Simulation summary

KTaF6 in R-3m, on the lattice of TlTaF6
functional: G0W0+BSE
binding energy Eb of the lowest-energy direct exciton: 4.089 eV
EX (lowest bright state): 8.094 eV
index of refraction at 589 nm (excitons included): 1.426

RbAgGaF5 in No. 47, keeping the RbKGaF5 lattice
functional: PBEsol
lowest zone-centre optic mode frequency (negative when imaginary): -74.01 cm-1
average high-frequency dielectric constant: 2.264
long-wavelength index of refraction (isotropic average): 1.505

LiCuSc2S4 in No. 121
functional: LDA
second-order elastic constant C33: 66.05 GPa
second-order elastic constant C44: 13.83 GPa
VRH Poisson's ratio: 0.409
speed of sound (longitudinal, polycrystalline): 5.096 km/s
transverse wave speed cT in a polycrystalline solid: 1.995 km/s
ΘD (elastic): 246.2 K

rubidium cyanamide in No. 12
functional: LDA
theoretical lowest direct bandgap: 2.717 eV

SrHgIn2Ge in No. 107, (110)-plane biaxial strain: -2.4%
functional: mBEEF
V/N: 26.0 Å³ per atom

Cd3SSeTe in No. 8
functional: LDA
conduction-band effective mass: 0.05 m_0

Nb4InC2P in No. 187
functional: PBEsol
remark: without LO-TO splitting
ω_max(Γ): 636 cm-1

GaAl5P5As in No. 8
functional: optB88-vdW
theoretical lowest direct bandgap: 1.930 eV